Q: What does r2SCAN ΔSCF on r2SCAN+rVV10 geometries give for an N atom (in C8H25N4Sn; bonded to 2 C and Sn; accepting an H bond from O) of reacted Sn(NMe2)4 (turned into C8H25N4Sn (with H from the slab, on Hf and O)) on hydroxylated m-HfO2(001) at a bridging OH coverage of 7.6 nm⁻² (adsorbate coverage of 0.95 per nm²) (remark: its lab check passed, but had no case like this; other products may be lower)?
A: The N 1s core-level binding energy (CLBE, from the surface's pre-adsorption vacuum level, aligned to one measured peak) is 403.31 eV.

Task: estimate the PBEsol ΔSCF on r2SCAN+rVV10 geometries result for an N atom (bonded to 2 C and Hf, and to Si of the surface) of intact adsorbed HfCp(NMe2)3 on bare NiSi(010), in the setting Pnma, whose b is the shortest axis (coverage 0.44 per nm²) (remark: its lab check passed, but had no case like this; the thin slab distorts; the surface is metastable, as it has a lower form).
Answer: N 1s core-level binding energy (CLBE, Fermi-level reference, aligned to one measured peak) 399.70 eV

Q: What does r2SCAN ΔSCF give for an N atom (bonded to 6 Ti at 2.08 to 2.30 Å; 2.9 Å from the defect's centre; 2.1 Å into the electrode from the electrode's outer plane) at an N vacancy (in the electrode's outer plane) in a stack of sandwich of non-crystalline Ta2O5 between TiN(001) slabs (oxygen content raised by 5.2 atoms per nm²) (remark: atoms' shifts narrowly missed their lab check; one small model of the interface)?
A: The N 1s core-electron binding energy (CEBE) from the Fermi level, with one-line calibration to experiment is 397.09 eV and the N 1s core-level shift relative to the mean binding energy inside the defect-free electrode is -0.17 eV.

Task: estimate the HSE06 ΔSCF on r2SCAN+rVV10 geometries result for a surface N atom (bonded to 2 H and Si, and to Al of the adsorbate; donating an H bond to N; level with the adsorbate-free surface's top heavy atom; one of 2 alike) beside intact adsorbed AlCl3 on β-Si3N4(10-10) with 4.5 NH2 and 4.5 NH per nm² (coverage 0.76 per nm²) (remark: its lab check passed, but had no case like this).
Answer: N 1s core-level binding energy (CLBE, from the surface's pre-adsorption vacuum level, aligned to one measured peak) 403.21 eV and N 1s core-level shift with respect to the substrate line 1.80 eV

Q: What does RPBE ΔSCF on r2SCAN+rVV10 geometries give for an N atom (bonded to N and O, and to Cu of the surface) of intact adsorbed N2O on clean Cu(100) surface (adsorbate coverage of 0.99 per nm²) (remark: at best metastable, as a reacted form is lower)?
A: The N 1s core-level binding energy (CLBE, Fermi-level reference, aligned to one measured peak) is 399.77 eV.

Task: estimate the PBEsol ΔSCF on r2SCAN+rVV10 geometries result for a surface N atom (bonded to 3 Ga, and to W of the adsorbate; 0.2 Å above the adsorbate-free surface's top heavy atom) beside the adsorbed product of the step WF6 → WF5* + F* on bare GaN(10-10) (coverage 1.01 per nm²) (remark: its lab check passed, but had no case like this; the product may have lower forms).
Answer: N 1s core-level binding energy (CLBE, from the surface's pre-adsorption vacuum level, aligned to one measured peak) 402.96 eV and N 1s core-level shift with respect to the substrate line 0.88 eV

Q: What does PBEsol ΔSCF on r2SCAN+rVV10 geometries give for a surface N atom (bonded to 3 Al, and to C of the adsorbate; 0.1 Å above the adsorbate-free surface's top heavy atom; one of 2 alike) beside reacted dicobalt hexacarbonyl tert-butylacetylene (rearranged) on bare, unpassivated (10-10) AlN (adsorbate coverage of 0.59 per nm²) (remark: its lab check passed, but had no case like this; other products may be lower)?
A: The N 1s core-level binding energy (CLBE, from the surface's pre-adsorption vacuum level, aligned to one measured peak) is 403.18 eV and the N 1s core-level shift with respect to the substrate line is 1.82 eV.

Task: estimate the r2SCAN ΔSCF on r2SCAN+rVV10 geometries result for an N atom (bonded to N) of intact adsorbed N2O on hydroxylated m-ZrO2(-111) at a bridging OH coverage of 4.5 nm⁻² (adsorbate coverage of 0.75 per nm²) (remark: its lab check passed, but had no case like this; less sure, as electrons probably drifted into a level that the hole pulls down).
Answer: N 1s core-level binding energy (CLBE, from the surface's pre-adsorption vacuum level, aligned to one measured peak) 406.85 eV

Q: What does PBEsol ΔSCF on r2SCAN+rVV10 geometries give for an N atom (in C4H12NSi; bonded to 2 C and Si; accepting an H bond from O) of the adsorbed product of the step O-H* + SiH2(NEt2)2 → O-SiH2(NEt2)* + HNEt2 on (OH + H)/Si(100)-(2×1) (one pair per dimer, all OH on one side of the row) (adsorbate coverage of 0.85 per nm²) (remark: its lab check passed, but had no case like this; the surface is metastable, as it has a lower form; the product may have lower forms)?
A: The N 1s core-level binding energy (CLBE, from the surface's pre-adsorption vacuum level, aligned to one measured peak) is 403.57 eV.

Task: estimate the r2SCAN ΔSCF on r2SCAN+rVV10 geometries result for an N atom (bonded to 2 H and C, and to Al of the surface; donating an H bond to O) of intact adsorbed aniline on hydroxylated α-Al2O3(0001), with 5.1 terminal OH and 5.1 bridging OH per nm² (coverage 0.73 per nm²) (remark: at best metastable, as a reacted form is lower; a bond of the surface opens).
Answer: N 1s core-level binding energy (CLBE, from the surface's pre-adsorption vacuum level, aligned to one measured peak) 406.57 eV

Task: estimate the r2SCAN ΔSCF on r2SCAN+rVV10 geometries result for an N atom (bonded to 2 C and Si) of intact adsorbed SiH2(NEt2)2 on a-InGaZnO4 (6.9 OH/nm²) (adsorbate coverage of 0.43 per nm²) (remark: its lab check passed, but had no case like this; one small patch, and a learned potential made the glass; the surface is metastable, as it has a lower form; at best metastable, as a reacted form is lower; a bond of the surface opens).
Answer: N 1s core-level binding energy (CLBE, from the surface's pre-adsorption vacuum level, aligned to one measured peak) 402.48 eV

Task: estimate the r2SCAN ΔSCF on r2SCAN+rVV10 geometries result for an N atom (in C6H19N3OTa; bonded to 2 C and Ta; one of 3 alike) of the adsorbed product of the step O-Ta(NMe2)4* + H2O → O-Ta(NMe2)3(OH)* + HNMe2 (earlier: Ta(NMe2)5 binds at O-H and loses NMe2 as HNMe2) on a-Ta2O5 (4.7 OH/nm²) (adsorbate coverage of 0.79 per nm²) (remark: its lab check passed, but had no case like this; one small patch, and a learned potential made the glass; the surface is metastable, as it has a lower form; the product may have lower forms).
Answer: N 1s core-level binding energy (CLBE, from the surface's pre-adsorption vacuum level, aligned to one measured peak) 402.87 eV

Q: What does PBEsol ΔSCF on r2SCAN+rVV10 geometries give for a surface N atom (bonded to 3 Ti, and to Zr of the adsorbate; level with the adsorbate-free surface's top heavy atom) beside the adsorbed product of the step N-H* + Zr(NMe2)4 → N-Zr(NMe2)3* + HNMe2 on (111) face of TiN with NH filling all positions of the missing next nitrogen layer (adsorbate coverage of 1.08 per nm²) (remark: its lab check passed, but had no case like this; an idealized termination; the product may have lower forms)?
A: The N 1s core-level binding energy (CLBE, Fermi-level reference, aligned to one measured peak) is 396.11 eV and the N 1s core-level shift with respect to the substrate line is -1.33 eV.

Task: estimate the r2SCAN ΔSCF on r2SCAN+rVV10 geometries result for an N atom (in C2H6N; bonded to 2 C, and to Si of the surface) of reacted Sn(NMe2)4 (split into C6H18N3Sn (on Ge and Si) and C2H6N (on Si)) on clean, dimerized Si0.5Ge0.5(100) with p(2x2) dimer buckling (adsorbate coverage of 0.82 per nm²) (remark: its lab check passed, but had no case like this; one random arrangement of the alloy; other products may be lower).
Answer: N 1s core-level binding energy (CLBE, from the surface's pre-adsorption vacuum level, aligned to one measured peak) 403.23 eV

Q: What does PBEsol ΔSCF on r2SCAN+rVV10 geometries give for an N atom (bonded to 3 H, and to Ti of the surface) of intact adsorbed NH3 on bare anatase TiO2(101) (coverage 0.86 per nm²)?
A: The N 1s core-level binding energy (CLBE, from the surface's pre-adsorption vacuum level, aligned to one measured peak) is 405.77 eV.

Q: What does r2SCAN ΔSCF on r2SCAN+rVV10 geometries give for an N atom (in NH; bonded to H, and to C and Si of the surface) of reacted atomic N (turned into CH3N (with CH3 from the slab, on Si)) on amorphous SiO2 with 4.1 Si-CH3 groups/nm² (adsorbate coverage of 0.69 per nm²) (remark: its lab check passed, but had no case like this; one small patch, and a learned potential made the glass; other products may be lower)?
A: The N 1s core-level binding energy (CLBE, from the surface's pre-adsorption vacuum level, aligned to one measured peak) is 404.17 eV.

Task: estimate the PBEsol ΔSCF on HSE06 geometries result for an added N atom (bonded to 3 Si at 1.81 to 1.84 Å; 2.6 Å into the Si0.75Ge0.25 from the Si0.75Ge0.25/SiO2 interface at the channel's upper face) at N on Si's site with added H (charge 0; 3.2 Å into the Si0.75Ge0.25 from the Si0.75Ge0.25/SiO2 interface at the channel's upper face) in a stack of Si0.75Ge0.25(001) channel strained to Si with HfO2/SiO2 as gate dielectric (remark: atoms' shifts narrowly missed their lab check; one small model of the interface; the alloy is an ordered stand-in).
Answer: N 1s BE referenced to the Si0.75Ge0.25 VBM (calibrated to a single experimental peak) 397.91 eV

Q: What does r2SCAN ΔSCF on r2SCAN+rVV10 geometries give for an N atom (in C5H15N2Sn; bonded to 2 C and Sn, and to Zn of the surface) of the adsorbed product of the step O-H* + SnMe(NMe2)3 → O-SnMe(NMe2)2* + HNMe2 on hydroxylated (0001) surface of wurtzite ZnO with 5.6 bridging OH groups per nm² (adsorbate coverage of 0.92 per nm²) (remark: its lab check passed, but had no case like this; the slab has an unscreened polarization field; the slab's own field lowers the top's lines by roughly 0.2 eV against the substrate's; the product may have lower forms)?
A: The N 1s core-level binding energy (CLBE, from the surface's pre-adsorption vacuum level, aligned to one measured peak) is 401.43 eV.

Task: estimate the PBEsol ΔSCF on r2SCAN+rVV10 geometries result for an N atom (in H3N2; bonded to 2 H and N, and to In of the surface) of the adsorbed product of the step OH* + N2H4 → NHNH2* + H2O on hydroxyl-terminated bixbyite In2O3(111) with 3.4 bridging OH groups per square nanometer (adsorbate coverage of 0.56 per nm²) (remark: the product may have lower forms).
Answer: N 1s core-level binding energy (CLBE, from the surface's pre-adsorption vacuum level, aligned to one measured peak) 405.20 eV

Q: What does PBEsol ΔSCF on r2SCAN+rVV10 geometries give for a surface N atom (bonded to 4 Ta, and to Si of the adsorbate; 0.2 Å above the adsorbate-free surface's top heavy atom) beside intact adsorbed trisilylamine on TaN(100) (cubic, clean, distorted) (adsorbate coverage of 0.65 per nm²) (remark: its lab check passed, but had no case like this; the thin slab distorts; the surface is metastable, as it has a lower form; the slab is probably too thin, so it may be 0.4 eV off; at best metastable, as a reacted form is lower; a bond of the surface opens)?
A: The N 1s core-level binding energy (CLBE, Fermi-level reference, aligned to one measured peak) is 398.12 eV and the N 1s core-level shift with respect to the substrate line is -0.51 eV.

Task: estimate the PBEsol ΔSCF on r2SCAN+rVV10 geometries result for an N atom (in CH3N; bonded to C, and to 3 Co of the surface) of the adsorbed product of the step NMe2* → NMe* + CH3* (earlier: NMe2 is adsorbed alone) on clean Co(0001) surface (adsorbate coverage of 1.19 per nm²) (remark: its lab check passed, but had no case like this; the product may have lower forms).
Answer: N 1s core-level binding energy (CLBE, Fermi-level reference, aligned to one measured peak) 397.31 eV

Task: estimate the HSE06 ΔSCF result for an added N atom (bonded to 1 Si at 1.70 Å, 2 Zn at 1.95 to 2.18 Å and 1 In at 2.15 Å; 0.2 Å into the amorphous InGaZnO4 from the interface) at an O vacancy with 2 N in place of 2 O beside it (charge +2; 1.1 Å into the amorphous InGaZnO4 from the interface) in a stack of amorphous SiO2 on an amorphous InGaZnO4 substrate (remark: atoms' shifts narrowly missed their lab check; one small model of the interface; includes a wider rearrangement of the stack; an unsure alignment).
Answer: N 1s core-electron binding energy (CEBE) relative to E_v of amorphous InGaZnO4, after one-point calibration to experiment 393.86 eV

Task: estimate the PBEsol ΔSCF on r2SCAN+rVV10 geometries result for an N atom (in C6H18N3Zr; bonded to 2 C and Zr; one of 3 alike) of the adsorbed product of the step Ge-H* + Zr(NMe2)4 → Ge-Zr(NMe2)3* + HNMe2 on Ge(100)-(2×1) with two H atoms per dimer, one at each end (adsorbate coverage of 0.78 per nm²) (remark: its lab check passed, but had no case like this; the product may have lower forms).
Answer: N 1s core-level binding energy (CLBE, from the surface's pre-adsorption vacuum level, aligned to one measured peak) 403.06 eV

Q: What does RPBE ΔSCF on r2SCAN+rVV10 geometries give for an N atom (in C2H6N; bonded to 2 C, and to 2 Pt of the surface) of the adsorbed product of the step Ti(NMe2)4 → Ti(NMe2)3* + NMe2* on bare Pt(111) (coverage 0.94 per nm²) (remark: its lab check passed, but had no case like this; the program warned about the relaxation's electronic state; the product may have lower forms)?
A: The N 1s core-level binding energy (CLBE, Fermi-level reference, aligned to one measured peak) is 398.54 eV.